First-principles data

SeTe2Zn3 (P3m1, no. 156) by HSE06@PBE -> calculated widest gap near the Fermi level 1.424 eV, calculated gap between filled and empty levels 1.424 eV